HSE06 on r2SCAN+rVV10 geometries run on 180° domain wall on the (21-30) plane in wurtzite ZnSe, an IDB* with a kink every 2½ cells, whose step moves those kinks, at +3% biaxial strain across the polar axis (remark: not checked against measurements) finished: wall energy = 106.7 mJ/m², barrier for the whole wall to move one step = 68.2 mJ/m²